Calculated properties

We ran GGA-PBEsol on the (10-10) surface of Sr6RhSb2 (space group P-62m) (15.0 Å film) and found that its γ_surf is 0.46 J m⁻².